Task: estimate the r2SCAN result for Ir3MnLa2P4 (P-4m2).
Answer: Mn-site μ_spin magnitude (incl. SOC) 3.53 μ_B

Task: estimate the r2SCAN result for TaInCoSe3 (P2_1/m).
Answer: Co-site μ_spin magnitude (incl. SOC) 1.49 μ_B, Ta-site μ_spin magnitude (incl. SOC) 0.22 μ_B and total spin moment (SOC included) 1.19 μB per formula unit